Lu6AsS4 [Cmcm]
functional: SOGGA
remark: doubtful: it includes the strain energy of another functional's geometry
formation energy: -1.66 eV/atom

VTe3 [P21/m, monoclinic], ultrathin sheet, 1 ML
functional: SevenNet-l3i5 (machine-learned potential)
remark: doubtful: it includes the strain energy of another functional's geometry
formation energy: -0.20 eV/atom

YIrGe [Pnma, orthorhombic]
functional: LDA
remark: doubtful: it includes the strain energy of another functional's geometry
formation energy: -0.99 eV/atom

SrAuSbSe3 [P21/m, monoclinic]
functional: PBEsol
formation energy: -0.76 eV/atom

AgCu2PS4 [Pmn21, orthorhombic]
functional: PET-OMat-S (machine-learned potential)
formation energy: -0.26 eV/atom

Ca8PdAu5Zn2 [Fmm2]
functional: r2SCAN
formation energy: -0.69 eV/atom

LaRh3In4 [Im-3m, cubic]
functional: RPA@r2SCAN
formation energy: 0.02 eV/atom

InGaAl4Sb2As4 [Cm, monoclinic]
functional: HSE06
formation energy: -0.43 eV/atom